Simulation summary

When rhombohedral KSb(PO4)2 (R-3, #148) is calculated with r2SCAN meta-GGA (remark: without LO-TO splitting), the highest zone-center phonon frequency is 1287 cm⁻¹.

When triclinic Pb2Se5 (P1, #1) is calculated with r²SCAN+rVV10 and r²SCAN, the largest shear thickness coupling k2 is 9.2 %, the largest clamped film e31f is 1.21 C/m² and the largest harvesting figure is 3.1 GPa.